V3RuP4 (space group Cmce)
functional: DFT (PBEsol)
isochoric thermal pressure coefficient γ_V at 300 K calculated with PBEsol: 4.69 MPa/K